DFT results

Calculations on Rb2PdCr2Te2Se2 (space group Fmm2, #42) with r²SCAN+rVV10 yield a formation enthalpy of -0.8 eV per atom.